Calculated properties

gas-phase ligand exchange Ru(CH2CHCH2)2(cod) + Al(CH3)3 → Ru(CH2CHCH2)(CH3)(cod) + Al(CH2CHCH2)(CH3)2, cod: 1,5-cyclooctadiene
functional: transition-state theory with Eckart tunneling on r2SCAN-D4//ωB97X-D3(BJ)
remark: not checked against measurements; part of the path wasn't followed, so the barrier may be higher
log10 of the rate constant in cm³ molecule⁻¹ s⁻¹ (100 °C, high-pressure limit): -31.8
log10 of the rate constant in cm³ molecule⁻¹ s⁻¹ (200 °C, high-pressure limit): -28.4
log10 of the rate constant in cm³ molecule⁻¹ s⁻¹ (300 °C, high-pressure limit): -26.2
log10 of the rate constant in cm³ molecule⁻¹ s⁻¹ (400 °C, high-pressure limit): -24.6

protonolysis reaction Ta(CH3)(NH2)2Cl2(g) + NH3(g) → Ta(NH2)3Cl2(g) + CH4(g)
functional: transition-state theory with Eckart tunneling on CCSD(T)//ωB97X-D3(BJ)
remark: the same calculation in ωB97M-V missed its lab check on rates; its basis overbinds saddles with such heavy atoms, so the barrier is probably too low
log10 of the rate constant in cm³ molecule⁻¹ s⁻¹ (100 °C, high-pressure limit): -20.1
log10 of the rate constant in cm³ molecule⁻¹ s⁻¹ (200 °C, high-pressure limit): -19.0
log10 of the rate constant in cm³ molecule⁻¹ s⁻¹ (300 °C, high-pressure limit): -18.2
log10 of the rate constant in cm³ molecule⁻¹ s⁻¹ (400 °C, high-pressure limit): -17.6

gas-phase ligand exchange via proton transfer TaI5 + CH3CH(CH3)OH → Ta(CH3CH(CH3)O)I4 + HI
functional: transition-state theory with Eckart tunneling on PW6B95-D3(BJ)//ωB97X-D3(BJ)
remark: the same calculation in ωB97M-V missed its lab check on rates; overstated, as the saddle lies below the reactants
log10 of the rate constant in cm³ molecule⁻¹ s⁻¹ (100 °C, high-pressure limit): -14.2
log10 of the rate constant in cm³ molecule⁻¹ s⁻¹ (200 °C, high-pressure limit): -14.5
log10 of the rate constant in cm³ molecule⁻¹ s⁻¹ (300 °C, high-pressure limit): -14.7
log10 of the rate constant in cm³ molecule⁻¹ s⁻¹ (400 °C, high-pressure limit): -14.8

the gas-phase protolysis TiF4 + HBr → TiBrF3 + HF
functional: transition-state theory with Eckart tunneling on r2SCAN-D4//ωB97X-D3(BJ)
remark: the same calculation in ωB97M-V missed its lab check on rates
log10 of the rate constant in cm³ molecule⁻¹ s⁻¹ (100 °C, high-pressure limit): -18.1
log10 of the rate constant in cm³ molecule⁻¹ s⁻¹ (200 °C, high-pressure limit): -16.9
log10 of the rate constant in cm³ molecule⁻¹ s⁻¹ (300 °C, high-pressure limit): -16.1
log10 of the rate constant in cm³ molecule⁻¹ s⁻¹ (400 °C, high-pressure limit): -15.6